Calculations on the gas-phase reaction Zr(OMe)3(OtBu) → Zr(OMe)3 + OtBu with a collision-limit estimate on ωB97M-V//PBE0-D3(BJ) (remark: not checked against measurements) yield an upper-limit estimate of log10(k<sub>∞</sub> / s⁻¹) at T = 200 °C of -32.9, an upper-limit estimate of log10(k<sub>∞</sub> / s⁻¹) at T = 300 °C of -23.6 and an upper-limit estimate of log10(k<sub>∞</sub> / s⁻¹) at T = 400 °C of -17.0. With a collision-limit estimate on ωB97M(2)//PBE0-D3(BJ), we obtain for the gas-phase reaction Ge(NMe2)4 → Ge(NMe2)3 + NMe2 (remark: not checked against measurements) an upper-limit estimate of log10(k<sub>∞</sub> / s⁻¹) at T = 200 °C of -13.6, an upper-limit estimate of log10(k<sub>∞</sub> / s⁻¹) at T = 300 °C of -7.6 and an upper-limit estimate of log10(k<sub>∞</sub> / s⁻¹) at T = 400 °C of -3.4. With a collision-limit estimate on PBE0-D3(BJ), we obtain for the gas-phase reaction BEt → B + Et (remark: not checked against measurements) an upper-limit estimate of log10(k<sub>∞</sub> / s⁻¹) at T = 200 °C of -22.6, an upper-limit estimate of log10(k<sub>∞</sub> / s⁻¹) at T = 300 °C of -15.7 and an upper-limit estimate of log10(k<sub>∞</sub> / s⁻¹) at T = 400 °C of -10.8. With a collision-limit estimate on PBE0-D3(BJ), we obtain for the gas-phase reaction CuCl(CO) → CuCl + CO (remark: not checked against measurements) an upper-limit estimate of log10(k<sub>∞</sub> / s⁻¹) at T = 200 °C of -1.8, an upper-limit estimate of log10(k<sub>∞</sub> / s⁻¹) at T = 300 °C of 1.5 and an upper-limit estimate of log10(k<sub>∞</sub> / s⁻¹) at T = 400 °C of 3.9. Calculations on the gas-phase reaction GeMe3(NHiPr) → GeMe3 + NHiPr with a collision-limit estimate on r2SCAN-D4//PBE0-D3(BJ) (remark: not checked against measurements) yield an upper-limit estimate of log10(k<sub>∞</sub> / s⁻¹) at T = 200 °C of -15.2, an upper-limit estimate of log10(k<sub>∞</sub> / s⁻¹) at T = 300 °C of -9.1 and an upper-limit estimate of log10(k<sub>∞</sub> / s⁻¹) at T = 400 °C of -4.8. Calculations on the gas-phase reaction Zr(vinyl)Cl3 → ZrCl3 + vinyl with a collision-limit estimate on PBE0-D3(BJ) (remark: not checked against measurements) yield an upper-limit estimate of log10(k<sub>∞</sub> / s⁻¹) at T = 200 °C of -16.9, an upper-limit estimate of log10(k<sub>∞</sub> / s⁻¹) at T = 300 °C of -10.8 and an upper-limit estimate of log10(k<sub>∞</sub> / s⁻¹) at T = 400 °C of -6.5. Calculations on the gas-phase reaction PMe2(NEt2) → PMe2 + NEt2 with a collision-limit estimate on ωB97M-V//PBE0-D3(BJ) (remark: not checked against measurements) yield an upper-limit estimate of log10(k<sub>∞</sub> / s⁻¹) at T = 200 °C of -12.1, an upper-limit estimate of log10(k<sub>∞</sub> / s⁻¹) at T = 300 °C of -6.6 and an upper-limit estimate of log10(k<sub>∞</sub> / s⁻¹) at T = 400 °C of -2.7. With a collision-limit estimate on r2SCAN-D4//PBE0-D3(BJ), we obtain for the gas-phase reaction Sn(CH2Ph)Cl3 → SnCl3 + CH2Ph (remark: not checked against measurements) an upper-limit estimate of log10(k<sub>∞</sub> / s⁻¹) at T = 200 °C of -2.9, an upper-limit estimate of log10(k<sub>∞</sub> / s⁻¹) at T = 300 °C of 1.1 and an upper-limit estimate of log10(k<sub>∞</sub> / s⁻¹) at T = 400 °C of 3.9. Calculations on the gas-phase reaction SeCl2 → SeCl + Cl with a collision-limit estimate on CCSD(T)//PBE0-D3(BJ) (remark: not checked against measurements) yield an upper-limit estimate of log10(k<sub>∞</sub> / s⁻¹) at T = 200 °C of -9.9, an upper-limit estimate of log10(k<sub>∞</sub> / s⁻¹) at T = 300 °C of -5.4 and an upper-limit estimate of log10(k<sub>∞</sub> / s⁻¹) at T = 400 °C of -2.3. Calculations on the gas-phase reaction [AlMe2(NEtMe)]2 → 2 AlMe2(NEtMe) with a collision-limit estimate on PBE0-D3(BJ) (remark: not checked against measurements) yield an upper-limit estimate of log10(k<sub>∞</sub> / s⁻¹) at T = 200 °C of -3.6, an upper-limit estimate of log10(k<sub>∞</sub> / s⁻¹) at T = 300 °C of 0.7 and an upper-limit estimate of log10(k<sub>∞</sub> / s⁻¹) at T = 400 °C of 3.6. Calculations on the gas-phase reaction TeClBr → TeCl + Br with a collision-limit estimate on ωB97M(2)//PBE0-D3(BJ) (remark: not checked against measurements; spin-orbit coupling is treated only roughly) yield an upper-limit estimate of log10(k<sub>∞</sub> / s⁻¹) at T = 200 °C of -7.0, an upper-limit estimate of log10(k<sub>∞</sub> / s⁻¹) at T = 300 °C of -3.1 and an upper-limit estimate of log10(k<sub>∞</sub> / s⁻¹) at T = 400 °C of -0.4. Calculations on the gas-phase reaction Mo(thd)3 → Mo(thd)2 + thd (thd: 2,2,6,6-tetramethyl-3,5-heptanedionato) with a collision-limit estimate on ωB97M-V//PBE0-D3(BJ) (remark: not checked against measurements) yield an upper-limit estimate of log10(k<sub>∞</sub> / s⁻¹) at T = 200 °C of -25.5, an upper-limit estimate of log10(k<sub>∞</sub> / s⁻¹) at T = 300 °C of -17.2 and an upper-limit estimate of log10(k<sub>∞</sub> / s⁻¹) at T = 400 °C of -11.4. With a collision-limit estimate on r2SCAN-D4//PBE0-D3(BJ), we obtain for the gas-phase reaction W(CO)5(thf) → W(CO)4(thf) + CO (thf: tetrahydrofuran) (remark: not checked against measurements) an upper-limit estimate of log10(k<sub>∞</sub> / s⁻¹) at T = 200 °C of -1.4, an upper-limit estimate of log10(k<sub>∞</sub> / s⁻¹) at T = 300 °C of 2.0 and an upper-limit estimate of log10(k<sub>∞</sub> / s⁻¹) at T = 400 °C of 4.3. Calculations on the gas-phase reaction YBr2 → YBr + Br with a collision-limit estimate on r2SCAN-D4//PBE0-D3(BJ) (remark: not checked against measurements) yield an upper-limit estimate of log10(k<sub>∞</sub> / s⁻¹) at T = 200 °C of -33.4, an upper-limit estimate of log10(k<sub>∞</sub> / s⁻¹) at T = 300 °C of -24.9 and an upper-limit estimate of log10(k<sub>∞</sub> / s⁻¹) at T = 400 °C of -19.0. With a collision-limit estimate on ωB97M-V//PBE0-D3(BJ), we obtain for the gas-phase reaction GaMe2(CH2SiMe3) → GaMe2 + CH2SiMe3 (remark: not checked against measurements) an upper-limit estimate of log10(k<sub>∞</sub> / s⁻¹) at T = 200 °C of -16.2, an upper-limit estimate of log10(k<sub>∞</sub> / s⁻¹) at T = 300 °C of -9.9 and an upper-limit estimate of log10(k<sub>∞</sub> / s⁻¹) at T = 400 °C of -5.5. Calculations on the gas-phase reaction ScH3 → ScH2 + H with a collision-limit estimate on ωB97M(2)//PBE0-D3(BJ) (remark: not checked against measurements) yield an upper-limit estimate of log10(k<sub>∞</sub> / s⁻¹) at T = 200 °C of -15.8, an upper-limit estimate of log10(k<sub>∞</sub> / s⁻¹) at T = 300 °C of -10.2 and an upper-limit estimate of log10(k<sub>∞</sub> / s⁻¹) at T = 400 °C of -6.2. Calculations on the gas-phase reaction ZnEt2(NHMe2) → ZnEt2 + HNMe2 with a collision-limit estimate on r2SCAN-D4//PBE0-D3(BJ) (remark: not checked against measurements; at the collision or kT/h limit) yield an upper-limit estimate of log10(k<sub>∞</sub> / s⁻¹) at T = 200 °C of 13.0. With a collision-limit estimate on CCSD(T)//PBE0-D3(BJ), we obtain for the gas-phase reaction Zr(NMe2)3(OSiH3) → Zr(NMe2)2(OSiH3) + NMe2 (remark: not checked against measurements) an upper-limit estimate of log10(k<sub>∞</sub> / s⁻¹) at T = 200 °C of -21.1, an upper-limit estimate of log10(k<sub>∞</sub> / s⁻¹) at T = 300 °C of -13.9 and an upper-limit estimate of log10(k<sub>∞</sub> / s⁻¹) at T = 400 °C of -8.9. With a collision-limit estimate on r2SCAN-D4//PBE0-D3(BJ), we obtain for the gas-phase reaction AsCl3 → AsCl2 + Cl (remark: not checked against measurements) an upper-limit estimate of log10(k<sub>∞</sub> / s⁻¹) at T = 200 °C of -17.0, an upper-limit estimate of log10(k<sub>∞</sub> / s⁻¹) at T = 300 °C of -11.1 and an upper-limit estimate of log10(k<sub>∞</sub> / s⁻¹) at T = 400 °C of -6.9. With a collision-limit estimate on CCSD(T)//PBE0-D3(BJ), we obtain for the gas-phase reaction Pt(dmp)2 → Pt(dmp) + dmp (dmp: 3-dimethylaminopropyl) (remark: not checked against measurements) an upper-limit estimate of log10(k<sub>∞</sub> / s⁻¹) at T = 200 °C of -24.8, an upper-limit estimate of log10(k<sub>∞</sub> / s⁻¹) at T = 300 °C of -16.4 and an upper-limit estimate of log10(k<sub>∞</sub> / s⁻¹) at T = 400 °C of -10.6. With a collision-limit estimate on ωB97M-V//PBE0-D3(BJ), we obtain for the gas-phase reaction Mo(MeCp)(CO)2(NO) → Mo(CO)2(NO) + MeCp (remark: not checked against measurements; unsure, as CCSD(T) disagrees) an upper-limit estimate of log10(k<sub>∞</sub> / s⁻¹) at T = 200 °C of -33.6, an upper-limit estimate of log10(k<sub>∞</sub> / s⁻¹) at T = 300 °C of -24.1 and an upper-limit estimate of log10(k<sub>∞</sub> / s⁻¹) at T = 400 °C of -17.3. Calculations on the gas-phase reaction Pt(thd)2 → Pt(thd) + thd (thd: 2,2,6,6-tetramethyl-3,5-heptanedionato) with a collision-limit estimate on PBE0-D3(BJ) (remark: not checked against measurements) yield an upper-limit estimate of log10(k<sub>∞</sub> / s⁻¹) at T = 200 °C of -28.8, an upper-limit estimate of log10(k<sub>∞</sub> / s⁻¹) at T = 300 °C of -19.6 and an upper-limit estimate of log10(k<sub>∞</sub> / s⁻¹) at T = 400 °C of -13.1. With a collision-limit estimate on PBE0-D3(BJ), we obtain for the gas-phase reaction TiFCl3 → TiCl3 + F (remark: not checked against measurements) an upper-limit estimate of log10(k<sub>∞</sub> / s⁻¹) at T = 200 °C of -39.8, an upper-limit estimate of log10(k<sub>∞</sub> / s⁻¹) at T = 300 °C of -29.9 and an upper-limit estimate of log10(k<sub>∞</sub> / s⁻¹) at T = 400 °C of -22.9. With a collision-limit estimate on r2SCAN-D4//PBE0-D3(BJ), we obtain for the gas-phase reaction Ir(acac)(chd) → Ir(acac) + chd (acac: acetylacetonato, chd: 1,3-cyclohexadiene) (remark: not checked against measurements) an upper-limit estimate of log10(k<sub>∞</sub> / s⁻¹) at T = 200 °C of -25.3, an upper-limit estimate of log10(k<sub>∞</sub> / s⁻¹) at T = 300 °C of -17.4 and an upper-limit estimate of log10(k<sub>∞</sub> / s⁻¹) at T = 400 °C of -11.8.